formula; space group; case; theory; remark; result
Al5As3PSb; Cm; -; mTASK; -; mh* (harmonic average over directions) 0.350 m₀
SrZnOTe(11-20) surface; No. 186; 6.2 Å film; r2SCAN meta-GGA; -; VBM depth below vacuum 5.0 eV
LaIrRhAs2(100) surface; No. 129; 6.5 Å film; HSE06 hybrid DFT; -; density of states within about 0.2 eV of the Fermi energy 0.420 states/eV per atom
Na3HoCl6(001) surface; No. 14; 20.1 Å film; DFT (PBEsol); -; surface energy γ 0.2 J m⁻²
PbSrHfS4; No. 65; -; HSE06 hybrid DFT; doubtful; mh* (harmonic average over directions) 0.923 m₀
gadolinium orthovanadate; No. 141; H_{O}, 1 in 24; DFT (PBEsol); -; "M_tot per cell 42.93 μB; largest atomic spin magnetic moment 6.882 μB"
RhNi2Te6(10-10) surface; No. 162; 11.6 Å film; r2SCAN meta-GGA; doubtful: the cells may differ in a second way, such as a distortion that only some of them made, so their differences needn't come from the stated change; surface energy γ 0.7 J m⁻²
SnTiNb2S8; -; neutral v_{S} (site 7 of 8) in a sheet, 36-atom cell; r2SCAN meta-GGA; -; "thickness t measured between outermost atomic centres 3.253 Å; average outward displacement of the defect's nearest neighbors 0.531 Å; max. displacement of host atoms 0.618 Å"